{"formula": "Sr2NiSi3", "sg": "P-62m", "xc": "PET-OMat-S (machine-learned potential)", "elastic stiffness constant C44 [GPa]": 26.95, "ν (Hill average)": 0.271, "polycrystalline longitudinal sound velocity [km s⁻¹]": 4.770, "transverse sound velocity vt of the polycrystalline aggregate [km s⁻¹]": 2.673, "ΘD (elastic) [K]": 315.3}